Computed values

At the r²SCAN level, a Ga atom (with a share of the trapped electrons; neighbours O at 1.84, 1.90 and 1.99 Å; nearest metal Zn at 2.51 Å; 1.69 Å from the defect) at an O vacancy (charge 0; the missing O was bonded to 1 In, 1 Ga and 2 Zn; nearest metals Ga at 1.7 Å, Zn at 1.8 Å, Zn at 2.3 Å, In at 2.4 Å and Zn at 3.2 Å) in amorphous InGaZnO4 (a-InGaZnO4) (remark: such values missed their lab check; a learned potential made the glass) shows a ⁷¹Ga quadrupole coupling constant (C_Q) of -23.8 MHz and a quadrupolar asymmetry parameter ηQ of 0.80. At the GGA-PBEsol level, the band of the rock of CH3 bonded to N (mixed with the antisymmetric N-C stretch of CH3 bonded to N; the 4th highest in wavenumber of 4 such; one mode per cell) at the reacting site after the step O-H* + O-Hf(C5H5)(NMe2)2* → (O)2Hf(C5H5)(NMe2)* + HNMe2 (earlier: HfCp(NMe2)3 binds at O-H and loses NMe2 as HNMe2) on SiO2 (amorphous, surface OH: 4.1 nm⁻²) (in-plane cell area of 1.5 nm²) (remark: not checked against measurements; one small patch, and a learned potential made the glass; the product may have lower forms) shows an IR intensity per cell from the dynamic dipole normal to the surface of 0.0 km/mol.